- amorphous InGaZnO₄ (a-InGaZnO₄), Ga atom (bonded to 5 O; 3.56 Å from the defect) at interstitial H (charge -1; as H on metal; nearest metals Zn at 1.6 Å, Zn at 1.7 Å, In at 3.2 Å, In at 3.2 Å and Ga at 3.3 Å): r2SCAN meta-GGA (remark: not checked against measurements; a learned potential made the glass; usually not the lowest form at this charge; without the cell's charged background, about 0.2 eV higher per unit of positive charge; with the core hole its sign may differ) initial-state Ga 1s core-level binding energy shift relative to the Ga average in the defect-free film -0.09 eV, Ga 1s binding energy shift in the initial-state approximation, relative to the same atom without the defect -0.13 eV